Simulation summary

We ran DFT-PBE on SnGeSi4O12 (C2, monoclinic) (+1% biaxial strain in the (001) plane) and found that its longest Si–neighbour distance in the first coordination sphere is 1.648 Å and its out-of-plane strain normal to (001) is -0.071 %.

When lithium beryllium silicate (Li2BeSiO4) (C222_1, orthorhombic) (-1.5% biaxial strain in the (001) plane) is calculated with DFT-PBEsol, the longest Si–neighbour distance in the first coordination sphere is 1.646 Å and the out-of-plane strain normal to (001) is 1.278 %.

When PdPtNi2Si4 (palladium platinum nickel silicide) (Pm, monoclinic) (+3% uniaxial strain along [010]) is calculated with DFT-r2SCAN, the longest Si–neighbour distance in the first coordination sphere is 2.747 Å and the mean transverse strain ε_trans is -1.133 %.

When orthorhombic tridymite (silica) (C222_1, orthorhombic) (-1.5% uniaxial strain along [010]) is calculated with DFT-PBE, the longest Si–neighbour distance in the first coordination sphere is 1.626 Å and the mean transverse strain ε_trans is 0.366 %.

We ran DFT-PBE on MoGeSi (Cmmm, orthorhombic) and found that its longest Si–neighbour distance in the first coordination sphere is 2.741 Å.

When Ge3Si5 (Pmm2) (+3% biaxial strain in the (001) plane) is calculated with DFT-PBEsol, the longest Si–neighbour distance in the first coordination sphere is 2.432 Å and the out-of-plane strain normal to (001) is -2.683 %.

When TiPdSi2 (Pmc21) (-1% biaxial strain in the (010) plane) is calculated with DFT-PBE, the longest Si–neighbour distance in the first coordination sphere is 2.963 Å and the out-of-plane strain normal to (010) is 1.417 %.

When ordered NiSi0.75Ge0.25 (Pm, monoclinic) (-0.75% biaxial strain in the (010) plane) is calculated with DFT-PBE, the longest Si–neighbour distance in the first coordination sphere is 2.748 Å and the out-of-plane strain normal to (010) is 1.009 %.